DFT results

Calculations on a surface Ir atom (bonded to H and 9 Ir; level with the adsorbate-free surface's top heavy atom; one of 4 alike) beside the adsorbed product of the step SiH3* → SiH2* + H* (earlier: SiH4 dissociates at its bond to H) on Ir(111) (clean surface) (surface coverage 0.98 nm⁻²) with PBEsol ΔSCF on r²SCAN+rVV10 geometries (remark: its lab check passed, but had no case like this; one H had left the Si atom beforehand, which the equation doesn't show; the product may have lower forms) yield an Ir 4f7/2 core-level binding energy relative to EF (calibrated against one experimental peak) of 60.37 eV and an Ir 4f7/2 relative binding energy (substrate line set to zero) of -0.44 eV.